First-principles data

The (010) surface of FrAgS in Cmcm (13.7 Å film) was studied in DFT-LDA (remark: doubtful: it includes the strain energy of another functional's geometry), where its surface energy γ equals 0.36 J/m².
Within r²SCAN+SOC, Ta3Mo4 in R-3m is found to have an electronic DOS in a window of about ±0.2 eV centered on the Fermi energy of 0.473 states/eV per atom.